| formula | space group | system | functional | remark | result |
|---|---|---|---|---|---|
| TiSe2 | Fd-3m | constrained to the TiS2 lattice | r2SCAN meta-GGA | - | density of states within about 0.4 eV of the Fermi energy 0.238 states/eV per atom |
| Hf3Rh3Ni2B | P-62m | - | LDA (VWN) | - | density of states within about 0.4 eV of the Fermi energy 0.469 states/eV per atom |
| TiSi4TaC6 | P3m1 | - | DFT-LDA | doubtful: the average over energy may be far from the value at the Fermi level itself, and can even change the other way | density of states within about 0.4 eV of the Fermi energy 0.179 states/eV per atom |
| Ti4S2Se5Te | P3m1 | - | HSE06+D3(BJ) | - | density of states within about 0.4 eV of the Fermi energy 0.212 states/eV per atom |
| Ni4CuAgAl6 | C2/m | on the lattice of Ti4CuAgAl6 | DFT (PBEsol) | - | density of states within about 0.4 eV of the Fermi energy 0.459 states/eV per atom |
| CaPd2SiAs | Fmm2 | - | HISS | - | density of states within about 0.4 eV of the Fermi energy 0.325 states/eV per atom |
| FePd2Al3 | P-3m1 | - | DFT (PBEsol) | not the ground state | density of states within about 0.4 eV of the Fermi energy 0.526 states/eV per atom; electron spin polarization in an energy window around EF -5.93 %; arithmetic mean of the Voigt and Reuss shear moduli 66.60 GPa; E_Hill 175.6 GPa; Γ-point frequency of the computational cell's topmost phonon branch 318.4 1/cm; maximum local spin moment 1.171 μ_B |
| Cr2MoRu | R-3m | - | WC | - | density of states within about 0.4 eV of the Fermi energy 1.567 states/eV per atom |
| SnZr3STe7 | P3m1 | (0001) plane strained biaxially by -1.2% | M06-SX | - | density of states within about 0.4 eV of the Fermi energy 0.151 states/eV per atom |
| W8Al3C | P422 | - | DFT (PBEsol) | - | density of states within about 0.4 eV of the Fermi energy 0.629 states/eV per atom; arithmetic mean of the Voigt and Reuss shear moduli 109.3 GPa; E_Hill 287.8 GPa; Γ-point frequency of the computational cell's topmost phonon branch 579.5 1/cm; polycrystalline Poisson's ratio ν (Hill average) 0.316; polycrystalline longitudinal sound velocity 5.170 km/s |
| MoCo6Ga | P4/mmm | - | r2SCAN meta-GGA | - | density of states within about 0.4 eV of the Fermi energy 1.038 states/eV per atom; Γ-point frequency of the computational cell's topmost phonon branch 283.4 1/cm |
| ordered Sr1.75Ca0.25As | R3m | - | optB88-vdW | - | density of states within about 0.4 eV of the Fermi energy 0.585 states/eV per atom |
| Fe3GaSi2 | P6/mmm | (0001) plane strained biaxially by +1.6% | DFT (PBEsol) | - | density of states within about 0.4 eV of the Fermi energy 0.567 states/eV per atom; Γ-point frequency of the computational cell's topmost phonon branch 467.1 1/cm; maximum local spin moment 1.502 μ_B; energy difference ΔE with respect to the unstrained lattice 8.416 meV per atom; average in-plane normal stress (+ tensile, − compressive) 6.108 GPa |
| YGa2 | P6/mmm | - | BEEF-vdW | - | density of states within about 0.4 eV of the Fermi energy 0.452 states/eV per atom |
| CrNi5 | Cmmm | - | optB86b-vdW | - | density of states within about 0.4 eV of the Fermi energy 1.503 states/eV per atom; electron spin polarization in an energy window around EF 21.09 %; maximum local spin moment 1.235 μ_B |
| Lu3Bi2SbO6 | C2/m | - | WC | doubtful | density of states within about 0.4 eV of the Fermi energy 0.186 states/eV per atom |
| ordered VSe1.25S0.75 | Cm | - | vdW-DF2 | - | density of states within about 0.4 eV of the Fermi energy 0.631 states/eV per atom; electron spin polarization in an energy window around EF 62.79 %; maximum local spin moment 1.241 μ_B; ΔH_mix relative to VSe2 (R-3m) and VS2 (R-3m) -7.645 meV per atom |
| Ta3Nb3Cd3Ag | Amm2 | - | DFT (PBEsol) | - | density of states within about 0.4 eV of the Fermi energy 0.623 states/eV per atom; arithmetic mean of the Voigt and Reuss shear moduli 56.15 GPa; E_Hill 147.9 GPa; Γ-point frequency of the computational cell's topmost phonon branch 211.6 1/cm; ΔH_mix relative to Ta6Cd3Ag (Amm2) and Nb6Cd3Ag (Amm2) -1.359 meV per atom; polycrystalline Poisson's ratio ν (Hill average) 0.317 |
| SrCuBr4 | I4/mcm | - | DFT (PBEsol) | - | density of states within about 0.4 eV of the Fermi energy 0.362 states/eV per atom; electron spin polarization in an energy window around EF -2.31 %; maximum local spin moment 0.211 μ_B |
| FeNiSb | P-62m | - | DFT (PBEsol) | not the ground state | density of states within about 0.4 eV of the Fermi energy 0.911 states/eV per atom; electron spin polarization in an energy window around EF -52.90 %; arithmetic mean of the Voigt and Reuss shear moduli 30.09 GPa; E_Hill 84.27 GPa; elastic constant C11 192.9 GPa; elastic constant C12 131.9 GPa |
| In4Ni4BiSb3 | P-43m | - | HSE06 hybrid DFT | - | density of states within about 0.4 eV of the Fermi energy 0.339 states/eV per atom |
| Ba2Sb | I4/mmm | - | r2SCAN+SOC | doubtful | density of states within about 0.4 eV of the Fermi energy 0.549 states/eV per atom |
| BaSr2ZrAl2O9 | P-3m1 | -1% biaxial strain in the (0001) plane | r2SCAN meta-GGA | - | density of states within about 0.4 eV of the Fermi energy 0.617 states/eV per atom; energy difference ΔE with respect to the unstrained lattice 2.406 meV per atom; average in-plane normal stress (+ tensile, − compressive) -3.158 GPa |
| Ti2MoZr6N3 | C2/m | [010] axis strained uniaxially by -3% | DFT (PBEsol) | - | density of states within about 0.4 eV of the Fermi energy 0.718 states/eV per atom; energy difference ΔE with respect to the unstrained lattice 5.930 meV per atom; uniaxial stress (tension positive) -3.833 GPa |
| Sr2Au4ZnAgAl4 | C2/m | 2 GPa | DFT (PBEsol) | - | density of states within about 0.4 eV of the Fermi energy 0.341 states/eV per atom |
| Ti6RuAlC4 | P-6m2 | - | DFT-LDA | - | density of states within about 0.4 eV of the Fermi energy 0.405 states/eV per atom |
| Ti6TaSiC4 | P-6m2 | - | DFT-LDA | - | density of states within about 0.4 eV of the Fermi energy 0.438 states/eV per atom |
| Sr4IrAu | P4/mmm | - | BLYP | - | density of states within about 0.4 eV of the Fermi energy 0.402 states/eV per atom |
| Ti4RuIrSi4 | C2/m | - | vdW-DF2 | - | density of states within about 0.4 eV of the Fermi energy 0.836 states/eV per atom; ΔH_mix relative to Ti2IrSi2 (Immm) and Ti2RuSi2 (Immm) -0.196 meV per atom |
| Zr2AgIn | Cmmm | - | r2SCAN+rVV10 | - | density of states within about 0.4 eV of the Fermi energy 0.744 states/eV per atom |
| ordered Mg1.5Zn0.5Si | Pn-3m | - | BEEF-vdW | - | density of states within about 0.4 eV of the Fermi energy 0.165 states/eV per atom; arithmetic mean of the Voigt and Reuss shear moduli 37.82 GPa; E_Hill 92.73 GPa; Γ-point frequency of the computational cell's topmost phonon branch 335.2 1/cm; ΔH_mix relative to Mg2Si (Fm-3m) and Zn2Si (Fm-3m) 7.514 meV per atom; polycrystalline Poisson's ratio ν (Hill average) 0.226 |
| WSe2 | P4_2/mnm | - | DFT (PBEsol) | - | density of states within about 0.4 eV of the Fermi energy 0.585 states/eV per atom; Γ-point frequency of the computational cell's topmost phonon branch 295.2 1/cm |